With HSE06, we obtain for an O vacancy holding one H (charge 0; as H on metal; the missing O was bonded to 2 In and 1 Zn; nearest metals In at 2.1 Å, Zn at 2.2 Å, In at 2.4 Å, Ga at 3.1 Å and Ga at 3.8 Å) in reduced-density amorphous InGaZnO$_{4}$ (ρ = 4.75 g cm⁻³) (remark: not checked against measurements; a learned potential made the glass; it may ionize in a larger cell) an energy measured from the midpoint of the two neighbouring charge states' energies (never thermodynamically stable if positive) of 0.45 eV. With HSE06, we obtain for interstitial H (charge 0; as a hydroxyl; nearest metals Ga at 2.4 Å, Ga at 2.6 Å, Ga at 2.6 Å, Ga at 3.2 Å and Ga at 3.2 Å) in amorphous Ga2O3 (remark: not checked against measurements; a learned potential made the glass) a −U/2 with U = E(q+1) + E(q−1) − 2E(q), positive if this form is never stable, counting only the hydride at -1 of 0.62 eV. With HSE06, we obtain for an O vacancy holding one H (charge 0; as H on metal; the missing O was bonded to 5 Zn; nearest metals Zn at 2.0 Å, Zn at 2.2 Å, Zn at 2.2 Å, Zn at 2.4 Å and Zn at 2.5 Å) in amorphous gallium-zinc oxide (1:5 Ga:Zn) (remark: not checked against measurements; a learned potential made the glass; it may ionize in a larger cell) an energy measured from the midpoint of the two neighbouring charge states' energies (never thermodynamically stable if positive) of 0.11 eV. With HSE06, we obtain for an O vacancy holding one H (charge 0; as H on metal; the missing O was bonded to 2 In and 1 Ga; nearest metals Ga at 2.0 Å, In at 2.1 Å, In at 2.2 Å, In at 3.2 Å and Zn at 3.3 Å) in amorphous In-Ga-Zn-O (In:Ga:Zn = 1:2:1) (remark: not checked against measurements; a learned potential made the glass; it may ionize in a larger cell) an energy measured from the midpoint of the two neighbouring charge states' energies (never thermodynamically stable if positive) of 0.58 eV. Calculations on an O vacancy (charge +1; the missing O was bonded to 1 Ga and 2 Zn; nearest metals Zn at 1.6 Å, Zn at 2.0 Å, Ga at 2.8 Å, Ga at 3.2 Å and Ga at 3.4 Å) in amorphous gallium-zinc oxide (1:1 Ga:Zn) with HSE06 (remark: not checked against measurements; a learned potential made the glass) yield an energy measured from the midpoint of the two neighbouring charge states' energies (never thermodynamically stable if positive) of 1.18 eV. With HSE06, we obtain for an O vacancy with one H 3.7 Å away (charge 0; as H on metal; the missing O was bonded to 3 Ga; the metals nearest to the vacant site are Ga at 1.8 Å, Ga at 1.9 Å, In at 2.7 Å, Ga at 2.9 Å and Ga at 3.8 Å) in amorphous indium-gallium oxide (1:2 In:Ga) (remark: not checked against measurements; a learned potential made the glass; a separate and much higher structure than the next lower charge's) an energy measured from the midpoint of the two neighbouring charge states' energies (never thermodynamically stable if positive) of 2.21 eV. With HSE06, we obtain for interstitial H (charge 0; as H on metal; nearest metals In at 1.9 Å, Ga at 2.3 Å, In at 2.5 Å, Ga at 2.9 Å and In at 3.1 Å) in amorphous indium-gallium oxide (1:1 In:Ga) (remark: not checked against measurements; a learned potential made the glass; the structure isn't a minimum in HSE06) a −U/2 with U = E(q+1) + E(q−1) − 2E(q), positive if this form is never stable, counting only the hydride at -1 of 2.15 eV.